According to HSE06, GeSi2O6 (C2) (temperature: 300) has a BTE-calculated κ_latt in the direction of easiest heat flow at 300 K (DFT-HSE06) of 6.81 W/m·K, an average isotopically pure lattice thermal conductivity at 300 K (BTE, HSE06) of 5.01 W/m·K, a four-phonon scattering fraction for heat-carrying phonons at 300 K (BTE, HSE06) of 34.1 %, a Λ50 at 300 K (phonon BTE, HSE06) of 12.7 nm, an aa component of the lattice thermal conductivity tensor at 300 K (phonon Boltzmann equation, DFT-HSE06) of 3.67 W/m·K and a BTE-calculated LTC along the b axis at 300 K using HSE06 of 4.47 W/m·K.